Calculated properties

Ba1 Pb1 S2 in R-3m by DFT (PBEsol) -> density 5.920 g/cm³, mean distance to the nearest neighbour 3.038 Å, lattice constant a 4.335 Å, lattice constant c 21.13 Å, mean distance from the Ba site to its 6 nearest neighbours 3.106 Å
Rb2KVO8 in I-42m by DFT (PBEsol) -> density 3.547 g/cm³, mean distance to the nearest neighbour 1.815 Å, lattice constant a 6.919 Å, lattice constant c 7.608 Å, mean distance from the V site to its 8 nearest neighbours 1.922 Å
In1 Li2 Pt1 in F-43m by DFT (PBE) -> density 8.269 g/cm³, mean distance to the nearest neighbour 2.764 Å, lattice constant a 6.383 Å, mean distance from the In site to its 8 nearest neighbours 2.764 Å
Ba1 Hf1 Sb2 in I4/mmm by DFT (PBEsol) -> density 7.562 g/cm³, mean distance to the nearest neighbour 3.116 Å, lattice constant a 4.418 Å, lattice constant c 25.17 Å, mean distance from the Hf site to its 4 nearest neighbours 2.906 Å
Ga1 In1 N4 Sc2 in Pm by DFT (r2SCAN) -> density 4.931 g/cm³, mean distance to the nearest neighbour 2.037 Å, lattice constant a 5.332 Å, lattice constant b 3.460 Å, lattice constant c 6.031 Å, β of the conventional cell 90.09 °
Se1 Te3 V2 in P-3m1 by PBE+D3(BJ) -> density 6.858 g/cm³, mean distance to the nearest neighbour 2.616 Å, lattice constant a 3.480 Å, lattice constant c 26.02 Å, mean distance from the V site to its 6 nearest neighbours 2.634 Å
Al3 Ga1 N4 in P-43m, -2% (001) biaxial strain by DFT (PBE) -> density 4.010 g/cm³, mean distance to the nearest neighbour 1.902 Å, shortest distance from N to its first shell of neighbours 1.894 Å, longest distance from N to its first shell of neighbours 1.955 Å, strain normal to the (001) plane 2.014 %
Cd2 Se1 Te1 in P3m1 by DFT (PBE) -> density 5.436 g/cm³, mean distance to the nearest neighbour 2.731 Å, lattice constant a 4.530 Å, lattice constant c 7.413 Å, shortest distance from Cd to another atom 2.684 Å
B2 N1 P1 in P-6m2 by rev-vdW-DF2 -> density 2.253 g/cm³, mean distance to the nearest neighbour 1.686 Å, lattice constant a 2.920 Å, lattice constant c 6.649 Å, mean distance from the B site to its 3 nearest neighbours 1.686 Å
Ga1 In1 Sb2 in Ima2 by DFT (PBEsol) -> density 5.629 g/cm³, mean distance to the nearest neighbour 2.697 Å, lattice constant a 8.940 Å, lattice constant b 8.949 Å, lattice constant c 12.63 Å
N2 Ta1 V1 in P-6m2 by DFT (PBE) -> density 10.95 g/cm³, mean distance to the nearest neighbour 2.134 Å, lattice constant a 2.866 Å, lattice constant c 5.540 Å, mean distance from the V site to its 6 nearest neighbours 2.109 Å
cubic CsPbCl3 by DFT (PBEsol) -> density 4.170 g/cm³, mean distance to the nearest neighbour 3.044 Å, lattice constant a 5.623 Å, mean distance from the Cl site to its 2 nearest neighbours 2.811 Å; vs experiment: density 4.168 g/cm³ (cubic perovskite, 323 K, X-ray density), a = 5.61 Å (cubic perovskite)
Al1 In2 O6 Y1 in R3 by DFT (PBEsol) -> density 6.233 g/cm³, mean distance to the nearest neighbour 2.004 Å, lattice constant a 5.415 Å, lattice constant c 13.90 Å, mean distance from the Y site to its 6 nearest neighbours 2.280 Å
bcc Fe in Im-3m, +2% biaxial strain in the (001) plane by DFT (PBE) -> density 8.013 g/cm³, mean distance to the nearest neighbour 2.469 Å, shortest distance from Fe to its first shell of neighbours 2.469 Å, longest distance from Fe to its first shell of neighbours 2.469 Å, strain normal to the (001) plane -1.949 %; vs experiment: unstrained Fe (α (bcc), Im-3m): density 7.86 g/cm³
Ge1 Hf2 O8 Si1 in P3m1 by DFT (PBEsol) -> density 3.442 g/cm³, mean distance to the nearest neighbour 1.759 Å, lattice constant a 5.672 Å, lattice constant c 10.14 Å, mean distance from the Hf site to its 4 nearest neighbours 1.906 Å
Ca1 Sc1 Si1 in P4/nmm by DFT (PBEsol) -> density 2.603 g/cm³, mean distance to the nearest neighbour 2.868 Å, lattice constant a 4.442 Å, lattice constant c 7.313 Å, mean distance from the Sc site to its 4 nearest neighbours 2.762 Å
hcp Ir in P63/mmc by DFT (PBE) -> density 21.89 g/cm³, mean distance to the nearest neighbour 2.736 Å, lattice constant a 2.749 Å, lattice constant c 4.456 Å, mean distance from the Ir site to its 12 nearest neighbours 2.742 Å; vs experiment: Ir (Fm-3m): density 22.4 g/cm³ (from specific gravity)
As1 I1 Ru1 in P-6m2 by rev-vdW-DF2 -> density 7.439 g/cm³, mean distance to the nearest neighbour 2.617 Å, lattice constant a 3.561 Å, lattice constant c 12.31 Å, mean distance from the Ru site to its 6 nearest neighbours 2.617 Å
Fe1 I6 Pb2 in Fm-3m by DFT (LDA) -> density 7.480 g/cm³, mean distance to the nearest neighbour 2.757 Å, lattice constant a 10.30 Å, mean distance from the Pb site to its 12 nearest neighbours 3.643 Å
Al12 Nb1 Ta1 W2 in Pmmm by DFT (r2SCAN) -> density 6.564 g/cm³, mean distance to the nearest neighbour 2.692 Å, lattice constant a 3.804 Å, lattice constant b 7.666 Å, lattice constant c 8.373 Å, mean distance from the W site to its 12 nearest neighbours 2.773 Å
FeRu in Pm-3m, +1% biaxial strain in the (001) plane by DFT (PBEsol) -> density 10.45 g/cm³, mean distance to the nearest neighbour 2.531 Å, shortest distance from Ru to its first shell of neighbours 2.531 Å, longest distance from Ru to its first shell of neighbours 2.531 Å, strain normal to the (001) plane -1.952 %
Ge2 S3 Sn2 Te1 in Pmmm by DFT (PBE) -> density 5.164 g/cm³, mean distance to the nearest neighbour 2.840 Å, lattice constant a 4.068 Å, lattice constant b 5.896 Å, lattice constant c 8.130 Å, mean distance from the Ge site to its 6 nearest neighbours 2.903 Å
Mo1 O6 Te1 in I4/m by DFT (PBE) -> density 4.937 g/cm³, mean distance to the nearest neighbour 1.903 Å, lattice constant a 5.307 Å, lattice constant c 7.633 Å, mean distance from the Te site to its 5 nearest neighbours 1.921 Å
Hf2 Si4 V1 W1 in Pmmm by DFT (PBE) -> density 9.351 g/cm³, mean distance to the nearest neighbour 2.571 Å, lattice constant a 3.647 Å, lattice constant b 4.573 Å, lattice constant c 7.497 Å, mean distance from the W site to its 12 nearest neighbours 2.777 Å